Ti<sub>2</sub>PdN [P6<sub>3</sub>/mmc] by PET-MAD-S 1.6 (machine-learned potential) → elastic stiffness c44 49.06 GPa, ν (Hill average) 0.328, v<sub>L</sub> (polycrystal) 6.342 km/s, S-wave velocity of the polycrystalline material 3.210 km/s, Θ<sub>D</sub> (elastic) 460.0 K